First-principles data

## CsKBi2O6 [Fm-3m]
MACE-MPA-0 (machine-learned potential) results
Hill shear modulus: 45.04 GPa
VRH-averaged elastic modulus E: 110.6 GPa
largest normal-mode wavenumber at the simulation cell's Brillouin-zone center: 531.0 1/cm
Poisson's ratio ν_H in the Hill approximation: 0.228
polycrystalline longitudinal sound velocity: 4.345 km s⁻¹
polycrystalline shear wave velocity: 2.579 km s⁻¹

## AlIn3PAs2Sb [Amm2]
PET-OMat-S (machine-learned potential) results
Hill shear modulus: 16.18 GPa
VRH-averaged elastic modulus E: 44.22 GPa
largest normal-mode wavenumber at the simulation cell's Brillouin-zone center: 246.8 1/cm
mixing energy relative to In4PAs2Sb and Al4PAs2Sb in the Cmmm structure: 11.69 meV/atom
Poisson's ratio ν_H in the Hill approximation: 0.367
polycrystalline longitudinal sound velocity: 3.579 km s⁻¹

## In4AlAs2Sb3 [Cm]
PBEsol results
remark: doubtful
Hill shear modulus: 23.92 GPa
VRH-averaged elastic modulus E: 61.76 GPa
Poisson's ratio ν_H in the Hill approximation: 0.291
Vickers hardness (empirical model): 3.611 GPa
polycrystalline longitudinal sound velocity: 3.882 km s⁻¹
polycrystalline shear wave velocity: 2.106 km s⁻¹

## In3GaAs2Sb2 [P3m1]
PET-MAD-S 1.6 (machine-learned potential) results
Hill shear modulus: 25.53 GPa
VRH-averaged elastic modulus E: 65.62 GPa
elastic stiffness c11: 86.74 GPa
elastic stiffness c12: 35.89 GPa
elastic stiffness c13: 26.75 GPa
elastic stiffness c33: 106.4 GPa

## ThRu2Ge2 [I4/mmm]
PET-OMat-S (machine-learned potential) results
Hill shear modulus: 69.69 GPa
VRH-averaged elastic modulus E: 181.8 GPa
elastic stiffness c11: 242.8 GPa
elastic stiffness c12: 139.1 GPa
elastic stiffness c13: 101.4 GPa
elastic stiffness c33: 229.2 GPa

## InGaO3 [R3c]
r2SCAN results
Hill shear modulus: 81.57 GPa
VRH-averaged elastic modulus E: 213.6 GPa
elastic stiffness c11: 347.2 GPa
elastic stiffness c12: 167.3 GPa
elastic stiffness c13: 108.0 GPa
elastic stiffness c33: 254.4 GPa

## Cs3RbGa4S8 [C2]
PET-OMat-S (machine-learned potential) results
Hill shear modulus: 5.98 GPa
VRH-averaged elastic modulus E: 15.62 GPa
largest normal-mode wavenumber at the simulation cell's Brillouin-zone center: 370.0 1/cm
mixing energy relative to CsGaS2 and RbGaS2 in the C2/c structure: 1.885 meV/atom
Poisson's ratio ν_H in the Hill approximation: 0.306
polycrystalline longitudinal sound velocity: 2.563 km s⁻¹

## In2GaAl2As5 [R3m]
PET-OMat-S (machine-learned potential) results
Hill shear modulus: 31.55 GPa
VRH-averaged elastic modulus E: 79.83 GPa
elastic stiffness c11: 103.3 GPa
elastic stiffness c12: 34.91 GPa
elastic stiffness c13: 30.10 GPa
elastic stiffness c33: 113.4 GPa